When cleavage through a sheet of Ge on Si sites in the (111) plane of cubic cobalt disilicide [Fm-3m] (fluorite-type structure, 2.05 Ge per nm² or 1 per 4 primitive cells of the plane, neutral cell, cut between atomic planes 1.53 Å apart, with Si outermost on both sides) is calculated with RPBE on rescaled r2SCAN geometries (remark: not checked against measurements), the change in the rigid work of separation per Ge atom (from the pure crystal's) is -0.76 eV, the peak traction (in rigid separation, estimated at r2SCAN's peak opening) is 23.1 GPa and the relative change in the peak traction (from the pure crystal's, estimated at r2SCAN's peak opening) is -8.4 %.

We ran LAK on r2SCAN geometries on a Ga atom (bonded to 4 O; 3.44 Å from the defect) at interstitial H (charge -1; as H on metal; nearest metals Zn at 1.6 Å, Zn at 1.7 Å, Zn at 2.8 Å, Zn at 3.1 Å and Zn at 3.2 Å) in non-crystalline Ga-Zn oxide of metal composition Ga:Zn = 1:5 (remark: such values missed their lab check; a learned potential made the glass; usually not the lowest form at this charge; includes a lasting rearrangement of the glass) and found that its quadrupole coupling C_Q of ⁷¹Ga is -16.9 MHz.

We ran DFT (r2SCAN) on interstitial H near the interface of SiO2 on Si0.75Ge0.25(110) strained to Si (0.2 Å into the Si0.75Ge0.25 from interface 1, bonded to 1 Si at charge +1, bonded to 1 Si at charge -1) (remark: one site in one model; shallow levels aren't counted; its rebonding leaves an atom further out short of a bond; its depth differs with its charge) and found that its stable charge with the Fermi level at the VBM of Si0.75Ge0.25 is 1 e and its stable charge with the Fermi level at the CBM of Si0.75Ge0.25 is -1 e.

We ran hybrid DFT (HSE06) on H_i defect in amorphous Ga-Sn oxide, cation ratio Ga:Sn = 1:1 (remark: a learned potential made the glass; not checked against measurements; the RPA puts such levels lower in energy) and found that its standard deviation over sites of the transition level (+1/-1, counting only the hydride at -1) is 0.23 eV.

When Sc substituting for one Rh atom at a depth of 1.2 Å in Rh(110) is calculated with rev-vdW-DF2 (remark: this method missed its lab check on pure metals; reference state: run without spin, though it may be magnetic), the segregation energy (from the like site 5.2 Å deep, negative if this site is favored) is -0.35 eV.

We ran hybrid DFT (HSE06) on the Ti_Al–Zn_Al complex in 2H-aluminum nitride (charge +1, spin 1/2, about Cs symmetry, nucleus: N with 4 Al at 1.89 to 1.90 Å, 2.93 Å from the atom with the most spin) and found that its net p spin on the atom (in its PAW sphere) is 0.036 electrons.

When the band of the antisymmetric Si-H stretch of SiH2 bonded to Cl and Si (one mode per cell) at the reacting site after the step SiH2Cl2(g) → SiH2Cl* + Cl* (at two neighbouring top atoms (bare Si and bare Si)) on otherwise H-saturated Si(111) surface (1.2 nm² cell) is calculated with DFT-PBEsol (remark: the product may have lower forms), the mean length of the stretching bonds is 1.497 Å.

When monoclinic (P21/c) Hf0.5Zr0.5O2 with Si on 6.25% of the cation sites and Ce on 6.25% of the cation sites (stress-free, one quasi-random Hf14Zr14Si2Ce2O64 cell) is calculated with hybrid DFT (HSE06) (remark: not checked against measurements), the computed band gap (counting any defect levels) is 4.1 eV.

When gaseous MoF2(OH) (name: difluoro(hydroxo)molybdenum) is calculated with G0W0@ωB97X-D3(BJ)//ωB97X-D3(BJ) (remark: not checked against measurements), the binding energy of occupied level 7 (counted from the highest, with levels of like energy grouped) is 14.6 eV, the binding energy of occupied level 8 (counted from the highest, with levels of like energy grouped) is 15.0 eV, the binding energy of occupied level 9 (counted from the highest, with levels of like energy grouped) is 15.2 eV, the binding energy of occupied level 10 (counted from the highest, with levels of like energy grouped) is 15.7 eV, the binding energy of occupied level 11 (counted from the highest, with levels of like energy grouped) is 16.0 eV and the binding energy of occupied level 12 (counted from the highest, with levels of like energy grouped) is 17.7 eV.

When the band of the Ga-O stretch of O bonded to Al and Ga (mixed with the Al-O stretch of O bonded to Al and Ga; one mode per cell) at the reacting site after the step AlMe2* → AlMe* + Me* (earlier: AlMe3 monomer dissociates at its bond to Me) on bare a-InGaZnO4 (amorphous InGaZnO4) surface (1.2 nm² cell) is calculated with r2SCAN+rVV10 (remark: one small patch, and a learned potential made the glass; the product may have lower forms), the mean length of the stretching bonds is 1.790 Å, the Cartesian force constant between the bond's two atoms (along the bond) is 18.6 eV/Å² and the share of the named motion in the band is 48 %.

We ran RPBE//rev-vdW-DF2 on NiCl2* → NiCl* + Cl* on I-precovered Ni/Si-terminated NiSi(111) (5.2 I/nm²) (1.16 nm² cell) (remark: this method puts whole depositions too far uphill; the layer rearranges into a higher form than its reference, and a lower one may exist; it may split as it lands) and found that its reaction energy (each species adsorbed separately) is -0.61 eV.

We ran r2SCAN+rVV10 on a bilayer of GaSe-type Ga2SeTe (Te-Ga-Ga-Se from the bottom) on ZrSe2 with its upper layer shifted 5/12 of the cell's long diagonal from AbC CaaC stacking (sites lettered from the bottom, anions in capitals, strained to a common lattice, AbC AbbA is at 1/3) (remark: not checked against measurements; rough, as the gap is nearly or fully closed) and found that its energy relative to AbC AbbA stacking is 10.57 meV per unit cell, its interlayer spacing between the facing atomic planes is 3.379 Å and its electrostatic potential step (vacuum above minus below) is -198.4 mV.

When S diffusion along the coincidence interface of Ru(0001) with Ti-terminated TiN(111) (matched at 16:13 surface cells, rotated by 13.9°, TiN strained by 0.3% and 0.3%) is calculated with RPBE (remark: the same calculation in r2SCAN missed its lab check; an idealized interface), the energy of the substitutional S above the most stable state of S there is 0.00 eV, the energy of the pair of substitutional S and a vacancy on Ru sites above the most stable state of S there is 0.76 eV and the energy of the S interstitial or interstitialcy above the most stable state of S there is 1.01 eV.

We ran ωB97M-V/SMD//B3LYP-D4 on OH⁻-mediated Ge–Si bond scission in the SiGe model cluster Ge(SiH3)(OH)2-SiH3 in water (4 further explicit waters, etchant at 1 mol/L, associative path) (remark: this method missed its lab check) and found that its electronic energy of the reactant complex relative to the separated reactants is -58.7 kJ/mol, its electronic energy of the first transition state relative to the separated reactants (Ge-O forms and H transfer) is -36.7 kJ/mol, its electronic energy of the first intermediate relative to the separated reactants (adduct) is -54.9 kJ/mol, its electronic energy of the second transition state relative to the separated reactants (Ge-Si breaks) is -0.2 kJ/mol, its electronic energy of the second intermediate relative to the separated reactants (with the bond broken and a new group on the center) is -0.2 kJ/mol and its electronic energy of the third transition state relative to the separated reactants (H transfer) is 15.4 kJ/mol.

When the reaction Mo(CO)6 → Mo(CO)5* + CO* (dissociative adsorption) on bare Ta(110) (1.23 nm² cell) is calculated with r2SCAN+rVV10 (remark: this method missed its lab check on barriers; a higher saddle may lie on the way; the saddle covers only a later part of the step; the saddle may be that of another motion), the activation barrier (from the adsorbed state) is 2.16 eV and the transition-state energy (relative to the separated reactants) is -8.22 eV.

We ran HSE06 on r2SCAN geometries on an In atom (bonded to 5 O at 2.09 to 2.21 Å) in amorphous In-Ga-Zn oxide (In:Ga:Zn = 5:1:3) (defect-free, quenched sample 5) (remark: such values missed their lab check, which had only other elements; a learned potential made the glass) and found that its quadrupole coupling C_Q of ¹¹⁵In is 246 MHz.

When the reaction Hf(N(CH3)2)4* → Hf(CH3NCH2)(N(CH3)2)3* + H* on Si-terminated HfSi(210) (axes b < c < a) is calculated with optB88-vdW//rev-vdW-DF2 (remark: the same calculation in rev-vdW-DF2 missed its lab check), the activation barrier from the adsorbed reactant is 0.92 eV and the energy of the transition state relative to the gas-phase reactant is -1.96 eV.

When the removal of one surface atom as CCl(g) on diamond(100) slab with Cl surface coverage of 2.0 atoms per square nanometre, built from the bare (2×1) surface with symmetric dimers (1.01 nm² cell) is calculated with rev-vdW-DF2//r2SCAN+rVV10 (remark: not checked against measurements; an upper bound; its electronic state is in doubt; r2SCAN+rVV10's magnetism here may be an artefact), the removal energy (at the easiest site found, with any ligands taken from the surface) is 8.58 eV.

When an O atom (of a hydroxyl; neighbours Ga at 1.93 Å (which has 5 O), In at 2.21 Å (6 O), Ga at 2.34 Å (5 O); H at 0.983 Å; 0.98 Å from the defect) at interstitial H (charge +1; as a hydroxyl; nearest metals Ga at 2.4 Å, In at 2.6 Å, Ga at 2.8 Å, Ga at 2.9 Å and In at 3.0 Å) in non-crystalline In-Ga oxide of metal composition In:Ga = 2:1 is calculated with r2SCAN with a full core hole (remark: such values missed their lab check; a learned potential made the glass), the shift of the onset of the O K-edge absorption (relative to the same atom without the defect) is 1.50 eV and the shift of the centroid of the O K-edge absorption (relative to the same atom without the defect) is 0.83 eV.

We ran DD-PBE0 on HSE06 geometries on the As_Si–Mg_Si complex in 4H-silicon carbide (4H polytype, charge +1, spin 1, on the hexagonal site of Si and the quasi-cubic site of Si, about Cs symmetry, nucleus: Si with 4 C at 1.85 to 1.89 Å, 3.77 Å from the atom with the most spin, mean of 2 alike) (remark: the isotropic part lacks core polarization) and found that its isotropic ²⁹Si hyperfine coupling a is 12.1 MHz and its axial ²⁹Si hyperfine coupling b (A∥ = a + 2b) is -1.08 MHz.

We ran DFT (r2SCAN) on cubic scandium trialuminide [Pm-3m] (L12 structure, under a constant hydrostatic pressure of 4 GPa, in tension along [111], other stresses relaxed, stress and strain counted from the hydrostatic state) and found that its transverse strain (perpendicular to the load and to [1-10], at 1% tensile strain) is -0.1 %, its transverse strain (perpendicular to the load and to [1-10], at 2.5% tensile strain) is -0.4 %, its transverse strain (perpendicular to the load and to [1-10], at 5% tensile strain) is -0.7 %, its transverse strain (perpendicular to the load and to [1-10], at 7.5% tensile strain) is -1.0 %, its transverse strain (perpendicular to the load and to [1-10], at 10% tensile strain) is -1.2 % and its transverse strain (perpendicular to the load and to [1-10], at 12.5% tensile strain) is -1.3 %.

We ran r2SCAN+rVV10 on one Hf adatom on free-standing monolayer h-BN carrying a single Stone-Wales defect (at the transition state for passing through) (remark: the atom heals the defect) and found that its height above the sheet's mid-plane is 2.17 Å, its Bader charge of Hf is 0.60 e, its Hirshfeld moment of Hf is 1.26 μB, its net spin moment is 2 μB, its shortest Hf-N distance is 2.37 Å and its shortest Hf-B distance is 2.55 Å.

When a Ga atom (bonded to 4 O; 3.64 Å from the defect) at an O vacancy holding one H (charge -1; as H on metal; the missing O was bonded to 1 In and 2 Ga; nearest metals In at 1.7 Å, Ga at 1.9 Å, Ga at 1.9 Å, Ga at 3.2 Å and Ga at 3.6 Å) in amorphous phase of In-Ga-Zn-O with 1:4:1 cation stoichiometry is calculated with HSE06 on r2SCAN geometries (remark: such values missed their lab check; a learned potential made the glass; metals trap two of the electrons, and in HSE06 such forms are almost never as stable as charge +1), the quadrupole coupling C_Q of ⁷¹Ga is -18.9 MHz.

When Ca_In in tetragonal InAlP2 [P-4m2] is calculated with hybrid DFT (HSE06) (remark: not checked against measurements), the emission width at 300 K (electron capture at charge 0) is 0.32 eV.

When K_Ga in wurtzite gallium nitride [P63mc] (charge -1, spin 1/2, about Cs symmetry, nucleus: Ga with 4 N at 1.94 to 1.95 Å, 3.27 Å from the atom with the most spin) is calculated with PBEsol on HSE06 geometries, the quadrupole coupling eQVzz/h of ⁶⁹Ga is 3.48 MHz and the net spin on the atom (in its Voronoi cell) is -0.001 electrons.

When CH3 on C6H6-precovered Mo(321) (1.2 C6H6/nm²) (1.67 nm² cell) is calculated with rev-vdW-DF2, the net Bader charge on the adsorbate is -0.49 e, the work function change on adsorption is -0.06 eV and the highest harmonic wavenumber of the adsorbate is 2966 cm-1.

We ran transition-state theory on r2SCAN+rVV10 on the reaction AlMe2(OiPr) → AlMe(OiPr)* + Me* (dissociative adsorption) on clean (-111) face of m-ZrO2 (1.33 nm² cell) (remark: this method missed its lab check on barriers) and found that its log10 of the rate constant of crossing the barrier in s⁻¹ (from the adsorbed state, 100 °C) is 4.0, its log10 of the rate constant of crossing the barrier in s⁻¹ (from the adsorbed state, 200 °C) is 5.8, its log10 of the rate constant of crossing the barrier in s⁻¹ (from the adsorbed state, 300 °C) is 7.0 and its log10 of the rate constant of crossing the barrier in s⁻¹ (from the adsorbed state, 400 °C) is 7.9.

When Pt thermal ALD process PtF6/CH3CH2I/H2 on Pt(111) (doses: 10 Pa for 2 s then 100 Pa for 10 s then 100 Pa for 10 s, with 5 s purges) is calculated with a mean-field microkinetic model on RPBE//rev-vdW-DF2 (worse than guessing on published processes) (remark: this model missed its lab check; etching; that may be false, as this functional puts deposition too far uphill), the net Pt growth per cycle (400 °C) is -32000 atoms/nm².

When an O atom (of a hydroxyl; neighbours In at 2.11 Å (which has 5 O), In at 2.46 Å (6 O), In at 2.51 Å (5 O); H at 0.977 Å; 0.98 Å from the defect) at interstitial H (charge -1; as a hydroxyl; nearest metals In at 2.6 Å, Ga at 2.8 Å, In at 2.9 Å, Ga at 3.0 Å and In at 3.1 Å) in amorphous phase of In-Ga-Zn-O with 2:3:1 cation stoichiometry is calculated with HSE06 on r2SCAN geometries (remark: such values missed their lab check; a learned potential made the glass; metals trap two of the electrons, and in HSE06 such forms are almost never as stable as charge +1; includes a lasting rearrangement of the glass; the sign means little, as η is near 1), the quadrupole coupling C_Q of ¹⁷O is 5.32 MHz and the field-gradient asymmetry η is 0.96.

When a Ge atom (bonded to 4 Cl, and to 2 O of the surface) of intact adsorbed GeCl4 on amorphous HfO2 with 6.7 OH per nm² (coverage 0.84 per nm²) is calculated with r2SCAN+rVV10 (remark: one small patch, and a learned potential made the glass; at best metastable, as a reacted form is lower), the shortest bond length Ge-Cl is 2.22 Å, the longest bond length Ge-Cl is 2.38 Å, the shortest bond length Ge-O (to the surface) is 1.92 Å, the longest bond length Ge-O (to the surface) is 1.95 Å and the height above the adsorbate-free surface's top heavy atom is 0.2 Å.

When the intermediate in the aqueous oxidation of the Si-Si bond of SiF3-Si(SiH3)(GeH3)2 (a cluster model of SiGe) by HO2⁻ (3 further explicit waters, etchant at 1 mol/L, multistep oxidation; at this point: adduct) is calculated with B3LYP-D4/C-PCM, the Si-Si distance (bond to the leaving group) is 2.365 Å, the Si-O distance (new bond) is 1.766 Å and the angle between the new bond and the bond to the leaving group is 85 degrees.

When Cu diffusion along the coincidence-site-lattice interface between Ir(111) and O-terminated α-quartz SiO2(0001) (matched at 13:4 surface cells, rotated by 13.9°, SiO2 strained by -0.4% and -0.4%) is calculated with DFT (r2SCAN) (remark: this method missed its lab check; an idealized interface), the energy of the substitutional Cu above the most stable state of Cu there is 0.06 eV, the energy of the pair of substitutional Cu and a vacancy on Ir sites above the most stable state of Cu there is 0.28 eV and the energy of the Cu interstitial or interstitialcy above the most stable state of Cu there is 0.00 eV.